formula, symmetry, case, functional, N(E) within ~0.4 eV of EF [states/eV per atom]
GaAgPt2, "P4/mmm, tetragonal", "Si(Ga), 1 of 8 replaced", hybrid DFT (HSE06), 0.205